DFT results

Compound & Case & Functional & Remark & E$_a$ (relative to the adsorbed state) [eV] & Reverse barrier from the adsorbed products [eV] \\
\hline
α-cristobalite SiO$_2$(101) terminated by 4.9 non-geminal single silanol groups per nm² & reaction O-Co(acac)2* + H2O → O-Co(OH)(acac)* + Hacac (co-reactant's ligand exchange; following O-H* + Co(acac)3 → O-Co(acac)2* + Hacac; the grafted Co is bonded to one O and one OH of the surface), periodic surface cell, 1.63 nm² & r2SCAN+rVV10 & this method missed its lab check on barriers; a lower path may exist; a spin crossing wasn't calculated & 1.00 & 0.02 \\